DFT results

According to PBEsol ΔSCF on HSE06 geometries, an O atom (bonded to 1 H at 1.00 Å and 2 Ga at 1.89 to 1.95 Å; bonded to the added H; 3.3 Å into the amorphous InGaZnO4 from the interface) at interstitial H (charge +1; 4.0 Å into the amorphous InGaZnO4 from the interface) in a stack of a-HfO2/a-InGaZnO4 stack (remark: atoms' shifts narrowly missed their lab check; one small model of the interface) has an O 1s XPS peak shift toward higher binding energy from the average position inside the amorphous InGaZnO4 before the defect is introduced of 1.32 eV, an initial-state contribution to the O 1s core-level shift relative to the mean line position inside defect-free amorphous InGaZnO4 of 0.63 eV and an O 1s binding energy shift arising from final-state effects, relative to the average line inside the amorphous InGaZnO4 in the absence of the defect of 0.69 eV. At the PBEsol ΔSCF on HSE06+D3(BJ) geometries level, an O atom (bonded to 1 H at 0.96 Å and 2 Hf at 2.13 to 2.14 Å; 3.3 Å from the defect's centre; 1.5 Å into the amorphous HfO2 from the interface) at interstitial H (charge +1; 1.7 Å into the amorphous HfO2 from the interface) in a stack of single-layer WSe2 with an amorphous HfO2 overlayer (remark: atoms' shifts narrowly missed their lab check; one small model of the interface; includes a wider rearrangement of the stack) shows an O 1s XPS peak shift toward higher binding energy from the average position inside the amorphous HfO2 before the defect is introduced of 1.66 eV, an initial-state contribution to the O 1s core-level shift relative to the mean line position inside defect-free amorphous HfO2 of 1.01 eV and an O 1s binding energy shift arising from final-state effects, relative to the average line inside the amorphous HfO2 in the absence of the defect of 0.65 eV. According to LAK ΔSCF on r2SCAN geometries, the O atom (of those within 4 Å) whose 1s level changes most at interstitial H (charge -1) in a-InGaZnO (In:Ga:Zn = 2:1:1) (remark: not checked against measurements; a learned potential made the glass; without the cell's charged background, about 0.2 eV higher per unit of positive charge; some sites aren't minima in HSE06; some sites include a lasting rearrangement of the glass; most sites probably have a lower form) has a mean shift in O 1s core-electron binding energy (ΔCEBE) across 32 sites, measured from the oxygen average in the defect-free film of -0.40 eV, an O 1s binding energy minus its mean over O atoms in the defect-free film, lowest of 32 sites of -0.99 eV, an O 1s binding energy minus its mean over O atoms in the defect-free film, highest of 32 sites of 0.54 eV and an average O 1s BE shift for the 6 sites with 2 In and 1 Zn nearest neighbors (vs. the O mean in the defect-free film) of -0.74 eV. According to r2SCAN ΔSCF on HSE06+D3(BJ) geometries, an O atom (bonded to 2 Al at 1.71 to 1.72 Å with an angle of 116°; 0.0 Å from the defect's centre; 1.1 Å into the amorphous Al2O3 from the interface) at an O dangling bond (backed by two Al) (charge -1; 1.1 Å into the amorphous Al2O3 from the interface) in a stack of single-layer MoS2 with an amorphous Al2O3 overlayer (remark: atoms' shifts narrowly missed their lab check; one small model of the interface; includes a wider rearrangement of the stack; not converged with the cell's size) has an O 1s XPS peak shift toward higher binding energy from the average position inside the amorphous Al2O3 before the defect is introduced of -2.16 eV. At the r2SCAN ΔSCF level, the La-vacancy pair (La_Zr–V_O) in zircon-type ZrSiO4 (charge +1, atom: O with 2 Si at 1.65 to 1.75 Å and 1 Zr at 2.33 Å, 4.2 Å from the defect) (remark: such values missed their lab check) shows an O 1s XPS chemical shift relative to the defect-free host of 1.63 eV, an O 1s BE shift due to initial-state effects, relative to the perfect lattice of 1.35 eV and a final-state term of the O 1s CLS (referenced to the defect-free bulk) of 0.28 eV. According to PBEsol ΔSCF on r2SCAN+rVV10 geometries, an O atom (bonded to C and Hf, and to Zr of the surface; one of 2 alike) of intact adsorbed Hf(OMe)4 on OH-terminated m-ZrO2(-111) (4.5 bridging OH nm⁻²) (coverage 0.75 per nm²) (remark: not checked against measurements; a bond of the surface opens) has an O 1s core-level shift with respect to O bound to C and Hf in gaseous hafnium tetramethoxide of -0.67 eV. According to r2SCAN ΔSCF, Li on Ga's site next to Li on Ga's site in β-Ga2O3 [C2/m] (charge 0, on the Ga site with 4 O at 1.84 to 1.87 Å, atom: O with 1 Li at 1.85 Å and 2 Ga at 1.87 Å, 1.8 Å from the defect) (remark: such values missed their lab check) has an oxygen 1s core-electron binding energy minus its value at the same site in the defect-free lattice of -1.26 eV, an O 1s XPS chemical shift vs. the mean of all oxygen sites in the defect-free crystal of -1.48 eV, an initial-state term of ΔEB(O 1s) (defective minus perfect crystal, same site) of -1.28 eV and a final-state contribution to the O 1s core-level shift relative to the same site in the perfect crystal of 0.02 eV. At the PBEsol ΔSCF on r2SCAN+rVV10 geometries level, an O atom (bonded to H and C, and to Al of the surface; accepting an H bond from O, donating an H bond to O) of intact adsorbed MeOH on Al2O3(1-102) (α phase, hydroxylated, terminal OH: 4.1 nm⁻², bridging OH: 4.1 nm⁻²) (coverage 0.82 per nm²) (remark: not checked against measurements) shows a ΔBE(O 1s) vs. O bonded to H and C in MeOH(g) of -0.67 eV. At the r2SCAN ΔSCF level, an O atom (neighbours In at 2.14 Å (which has 5 O), In at 2.24 Å (6 O), In at 2.26 Å (5 O), In at 2.30 Å (6 O)) in a-InGaZnO (In:Ga:Zn = 2:1:3) (defect-free, quenched sample 4) (remark: not checked against measurements; a learned potential made the glass) shows an O 1s XPS binding energy shift vs. the mean over O atoms in the defect-free film of -0.08 eV. According to HSE06 ΔSCF, an O atom (bonded to 2 Si at 1.61 to 1.70 Å with an angle of 161°; 1.7 Å from the defect's centre; at the Si0.5Ge0.5/SiO2 interface at the channel's lower face) at a Si dangling bond (backed by one Ge, one O and one Si) (charge -1; at the Si0.5Ge0.5/SiO2 interface at the channel's lower face) in a stack of HfO2/SiO2 on Si0.5Ge0.5(001) strained to Si (remark: atoms' shifts narrowly missed their lab check; one small model of the interface; the alloy is an ordered stand-in) has an O 1s core-level shift (CLS) referenced to the mean binding energy within the a-SiO2 on the channel's upper side in the absence of the defect of -2.29 eV. At the PBEsol ΔSCF on HSE06 geometries level, an O atom (bonded to 2 Si at 1.59 to 1.65 Å with an angle of 168°; 3.1 Å from the defect's centre; 1.0 Å into the Si from the interface) at a Si dangling bond (backed by three Si, a model of the Pb1 centre) with added O (charge +1; 0.8 Å into the Si from the interface) in a stack of Si(001) with an overlayer of SiO2 (remark: atoms' shifts narrowly missed their lab check; one small model of the interface; the defect has rebonded away from its first site; a final state kept from drawing electrons into an empty level) shows a defect-induced shift in the O 1s binding energy of the same atom of 0.54 eV, an O 1s chemical shift due to initial-state effects, relative to the same atom in the defect-free system of 0.63 eV and an O 1s chemical shift due to final-state effects, relative to the same atom in the defect-free system of -0.09 eV. At the r2SCAN ΔSCF on HSE06 geometries level, an O atom (bonded to 3 Al at 1.74 to 1.84 Å; 3.3 Å from the defect's centre; 1.4 Å into the amorphous Al2O3 from the interface at the N face (000-1) of Al0.25Ga0.75N) at an N dangling bond (backed by two Ga and one Al) with O in place of the N (charge 0; 1.2 Å into the Al0.25Ga0.75N from the interface at the N face (000-1) of Al0.25Ga0.75N) in a stack of Al2O3 on Al0.25Ga0.75N(0001) (remark: atoms' shifts narrowly missed their lab check; one small model of the interface; the glass has partly ordered) shows a defect-induced shift in the O 1s binding energy of the same atom of -0.06 eV. At the LAK ΔSCF on r2SCAN geometries level, an O atom (neighbours Ga at 1.85 Å (which has 4 O), Zn at 2.04 Å (4 O), In at 2.07 Å (5 O); 1.38 Å from the defect) at an O vacancy (charge +2; the missing O was bonded to 2 In and 1 Ga; nearest metals Ga at 2.0 Å, In at 2.4 Å, In at 2.4 Å, Zn at 3.1 Å and Ga at 3.3 Å) in amorphous In-Ga-Zn oxide (In:Ga:Zn = 2:1:2) (remark: not checked against measurements; a learned potential made the glass; without the cell's charged background, about 0.2 eV higher per unit of positive charge) shows an O 1s XPS binding energy shift vs. the mean over O atoms in the defect-free film of 0.96 eV. According to LAK ΔSCF on r2SCAN geometries, an O atom (neighbours Ga at 1.85 Å (which has 4 O), In at 2.06 Å (5 O), In at 2.14 Å (5 O); 2.33 Å from the defect) at an O vacancy (charge +2; the missing O was bonded to 2 In and 1 Ga; nearest metals In at 2.5 Å, Ga at 2.6 Å, In at 2.6 Å, In at 3.2 Å and In at 3.5 Å) in a-InGaZnO (In:Ga:Zn = 4:1:1) (remark: not checked against measurements; a learned potential made the glass; without the cell's charged background, about 0.2 eV higher per unit of positive charge) has an O 1s XPS binding energy shift vs. the mean over O atoms in the defect-free film of 0.79 eV. According to r2SCAN ΔSCF on HSE06 geometries, an O atom (bonded to 1 Al at 1.90 Å and 2 Hf at 2.15 to 2.19 Å; bonded to the added Al; 1.8 Å into the monoclinic HfO2 from the interface) at an O vacancy with 2 Al in place of 2 Hf beside it (charge -2; 1.3 Å into the monoclinic HfO2 from the interface) in a stack of monoclinic HfO2(001) film on an amorphous SiO2 substrate (remark: atoms' shifts narrowly missed their lab check; one small model of the interface; includes a wider rearrangement of the stack) has a shift in the oxygen 1s binding energy from its average in the interior of the monoclinic HfO2 in the structure without the defect of -0.87 eV. According to HSE06 ΔSCF on r2SCAN geometries, the K-Y pair (K_Sn–Y_Sn) in α-tin monoxide (charge 0, atom: O with 2 Sn at 2.14 to 2.15 Å, 1 Y at 2.15 Å and 1 K at 2.65 Å, 2.1 Å from the defect) (remark: such values missed their lab check) has an O 1s XPS chemical shift relative to the defect-free host of -0.37 eV.